Calculated properties

Formula; Space group; Case; Theory; Remark; Result
RuIn2; P4/mmm; -; DFT (LDA); -; electronic DOS in a window of about ±0.4 eV centered on the Fermi energy 0.484 states/eV per atom
FeRuNi2Au4; P4mm; superlattice period 1 + 1; DFT-PBEsol; -; "electronic DOS in a window of about ±0.4 eV centered on the Fermi energy 0.940 states/eV per atom; spin polarization around the Fermi energy -25.97 %; largest local magnetic moment (spin contribution) 2.752 μ_B"
Sc4Mn2Fe2Si3Ge; Pm; 2 + 2 superlattice; BEEF-vdW; -; "electronic DOS in a window of about ±0.4 eV centered on the Fermi energy 0.926 states/eV per atom; spin polarization around the Fermi energy -12.83 %; largest local magnetic moment (spin contribution) 2.634 μ_B"
ordered Ta3Al0.5Ga0.5; C2/m; superlattice period 2 + 2; DFT-r2SCAN; -; electronic DOS in a window of about ±0.4 eV centered on the Fermi energy 0.514 states/eV per atom
Co3Ni3Cu2; Pmn21; 2 + 2 superlattice; DFT-PBEsol; -; "electronic DOS in a window of about ±0.4 eV centered on the Fermi energy 1.148 states/eV per atom; spin polarization around the Fermi energy -65.36 %; largest local magnetic moment (spin contribution) 1.647 μ_B"
Sn2CdGeSeSTe2; Pm; 1 + 1 superlattice; r²SCAN+rVV10; -; electronic DOS in a window of about ±0.4 eV centered on the Fermi energy 0.157 states/eV per atom
ZrI2Cl; Ama2; -; r²SCAN+rVV10; doubtful: the cell's symmetry or starting geometry may have kept it from a lower structure; electronic DOS in a window of about ±0.4 eV centered on the Fermi energy 0.507 states/eV per atom
NbWS4; R-3m; superlattice period 1 + 1; r²SCAN+rVV10; -; electronic DOS in a window of about ±0.4 eV centered on the Fermi energy 0.428 states/eV per atom
NaLiTiCrSe4; P2; 2 + 2 superlattice; DFT (LDA); doubtful; electronic DOS in a window of about ±0.4 eV centered on the Fermi energy 0.527 states/eV per atom
Hf4Ir3Rh3; Cmme; superlattice period 2 + 2; DFT-PBEsol; -; electronic DOS in a window of about ±0.4 eV centered on the Fermi energy 0.675 states/eV per atom
Cr2CoB2; Immm; -; DFT-PBEsol; -; electronic DOS in a window of about ±0.4 eV centered on the Fermi energy 0.745 states/eV per atom
Fe2CoPdNi4; Pmma; 2 + 2 superlattice; AM05; -; "electronic DOS in a window of about ±0.4 eV centered on the Fermi energy 0.817 states/eV per atom; spin polarization around the Fermi energy -55.14 %; largest local magnetic moment (spin contribution) 2.843 μ_B"